Calculated properties

Al9CoMo2 (P1), neutral Co antisite on the Al site (site 1 of 5), 36-site supercell, all Δμ = 0 relative to the elemental phases | PET-OMat-S (machine-learned potential) | defect formation energy: 0.04 eV
Co4Ir5 (I4/mmm), (110) facet, 11.0 Å thin film | r2SCAN+rVV10 (remark: not the ground state) | density of states within about 0.2 eV of the Fermi level: 1.134 states/eV per atom | spin polarisation near the Fermi level: -18.52 % | largest spin moment on one atom: 2.162 μB
Cu (Fm-3m), V substituting for Cu, 3.7% V | r2SCAN meta-GGA | density of states within about 0.4 eV of the Fermi level: 0.363 states/eV per atom | spin polarisation near the Fermi level: 14.57 % | net spin moment of the cell: 2.844 μB | largest spin moment on one atom: 2.125 μB
Ga4Ag3PdBa2 (P-4m2) | r2SCAN meta-GGA | volume: 23.0 Å³ per atom